Computed values

DFT (PBEsol) gives copper at the zinc position in ZnSiO3 (space group Ibam) (1 out of 8) a net spin moment of the cell of 1 μB and a largest spin moment on one atom of 0.642 μB.
r2SCAN-L predicts that Mn4Pd5Ag (space group P4/mmm) (remark: not the ground state) has a density of states within about 0.4 eV of the Fermi level of 0.387 states/eV per atom, a spin polarisation near the Fermi level of -30.96 % and a largest spin moment on one atom of 4.068 μB.
r2SCAN meta-GGA predicts that calcium at the indium position in AgInSe2 (space group R-3m) (25% Ca doping) has a lattice constant a of 4.039 Å, a lattice constant c of 19.52 Å, a mean distance from the doped site to its 6 nearest neighbours of 2.908 Å and a change in volume per atom of 1.850 %.
BEEF-vdW gives Pt5PdTe6S6 (space group Cm) a density of states within about 0.4 eV of the Fermi level of 0.266 states/eV per atom.
HSE06 hybrid DFT gives the (001) surface of Hf2RuAu6 (space group C2/m) (12.4 Å film) a calculated band gap of 0.00 eV.
DFT (PBEsol) gives Sr2Zn3O5 (space group Immm) a lowest optical phonon at the zone centre (negative if imaginary) of -65.42 cm⁻¹.
DFT-LDA predicts that PbCdSn2Se3S (space group Cm) has an electron effective mass of 0.18 electron masses.
WC gives ScFeCo2C (space group P4/mmm) a magnetic moment of 0.19 μB per atom.
r2SCAN+rVV10 predicts that Y6PSe3S2 (010) (space group C2/m) (5.9 Å thick film) has a work function of 2.60 eV.
r2SCAN+SOC predicts that Mo2C (10-10) (space group P-31m) (18.0 Å thick film) has a work function of 4.39 eV. In the lab, Mo2C (phase not stated) shows a work function of 4.74 eV.
r2SCAN meta-GGA predicts that TiGa2F8 (010) (space group C2/m) (3.4 Å thick film) has a calculated band gap of 2.55 eV.
optPBE-vdW gives Ti4CuZn (110) (space group P4/mmm) (6.2 Å thick film) a density of states within about 0.2 eV of the Fermi level of 1.756 states/eV per atom.
MACE-MPA-0 (machine-learned potential) predicts that ordered La2PtPdAs1.5P0.5 (space group Imm2) has a volume of 22.5 Å³ per atom.
BEEF-vdW predicts that TiCoGe (100) (space group Pnma) (9.2 Å thick film) has a density of states within about 0.2 eV of the Fermi level of 0.645 states/eV per atom.
DFT (PBEsol) gives YFeF6 (001) (space group Fm-3m) (4.1 Å thick film) a surface energy of 0.71 J/m².
PET-OMAD-S (machine-learned potential) predicts that a neutral zirconium vacancy defect in Zr6Ti12O (space group R-3m) (vs. pure elements, 38 atoms/cell) has a formation energy of 2.08 eV.
DFT (PBEsol) predicts that ordered Zr0.2Ti0.8Fe (space group P4/mmm) has a density of states within about 0.4 eV of the Fermi level of 0.571 states/eV per atom.
MACE-MPA-0 (machine-learned potential) predicts that the (11-20) surface of SrCoNi2 (space group R-3m) (6.0 Å film) has a surface energy of 1.31 J/m².
PET-OMat-S (machine-learned potential) gives NiAuIn2 (11-20) (space group P-3m1) (4.2 Å thick film) a surface energy of 0.75 J/m².
HSEsol gives a (110) film of Zr2TaFe (about 9 Å thick, with Ru for the outermost Fe) a work function of 4.24 eV.
DFT (PBEsol) gives double perovskite Ba2YMoO6 (110) (8.8 Å thick film) a density of states within about 0.2 eV of the Fermi level of 0.452 states/eV per atom.
r2SCAN meta-GGA gives In substituting for Al (3-fold site) in Ba3Al5 (space group P63/mmc) (1 in 20) a lattice constant a of 6.040 Å, a lattice constant c of 14.95 Å, a mean distance from the doped site to its 3 nearest neighbours of 2.869 Å and a change in volume per atom of 0.698 %.
DFT (PBEsol) gives Nb2WMo6 (space group C2/m) a density of states within about 0.2 eV of the Fermi level of 0.524 states/eV per atom, a shear modulus (Hill average) of 116.4 GPa, a Young's modulus (Hill average) of 304.5 GPa, a Poisson's ratio (Hill average) of 0.307, a longitudinal speed of sound in a polycrystal of 6.157 km/s and a transverse speed of sound in a polycrystal of 3.246 km/s.
DFT (PBEsol) predicts that NiAs-type MgSe has a volume of 20.3 Å³ per atom.